Calculated properties

crystal & space group & system & theory & work function [eV] \\
\hline
PtPdSi4 & R-3m & (11-20) surface, 8.2 Å film & PBEsol & 4.7 \\
MoCo2Al & Fm-3m & (110) surface, 10.3 Å film & r2SCAN & 4.8 \\
Co2AlSi2 & P-3m1 & (10-10) surface, 10.1 Å film & LDA & 4.9 \\
Hf₂S₃ & - & thin film exposing the (010) face, about 11 Å thick, with Se for the outermost S & PBEsol & 4.1 \\
Sc₃RuAl₃Sn₂ (101̄0) & P6̄2m & 6.0 Å film & r2SCAN+rVV10 & 4.0 \\
TiTa₂Nb₆ (001) & C2/m & 15.1 Å film & HSE06 & 3.9 \\
BaAuNiSn₂ & - & thin film exposing the (100) face, about 9 Å thick (on the ordered crystal's own axes), with Ge for the outermost Sn & HSE06 & 3.7 \\
RhPd₅ (110) & P4/mmm & 3.9 Å film & HSE06 & 5.1 \\
La₃Pt₂Cu₄ & - & thin film exposing the (001) face, about 8 Å thick ({10-11} on the underlying hexagonal axes), with Ag for the outermost Cu & PBEsol & 3.5 \\
SrCuGe (110) & I4₁md & 6.1 Å film & PBEsol & 3.4 \\
Nb₄AlGeC₂ (112̄0) & P6̄m2 & 4.7 Å film & rev-vdW-DF2 & 4.1 \\
Rh₂PdSi₂ (101) & P4/mbm & 10.3 Å film & HSE06 & 4.7 \\
La3BiSe2 & P-3m1 & (10-10) surface, 15.2 Å film & SCAN+rVV10 & 3.0 \\
ScZr5N6 & C2/m & (010) surface, 4.8 Å film & r2SCAN & 2.9 \\
BaNi₃ (112̄0) & R3̄m & 6.1 Å film & r2SCAN+rVV10 & 3.0 \\
Sc₃Te₂S₂ (110) & C2/m & 10.7 Å film & r2SCAN & 4.3 \\